At the r2SCAN+rVV10 level, ferroelectric orthorhombic (Pca2_1) Hf0.5Zr0.5O2(111) sandwiched between short-circuited Pt(111) electrodes (6 cation planes thick, ordered alloy, fcc Pt strained to fit the film, abrupt single-domain model, polarization counted from cubic fluorite, with Ta in place of all the outermost cations and 1/2 O added for each outermost cation at its top interface, polarized toward the top interface) (remark: not checked against measurements; an electrode reconstructed) shows an out-of-plane zero-field polarization of the structure at the film center, relative to cubic fluorite of 25.7 μC cm⁻², a displacement field D in the middle of the film of 24.8 μC cm⁻² and an out-of-plane lattice strain in the center of the film relative to bulk under the same in-plane strain of 0.3 %.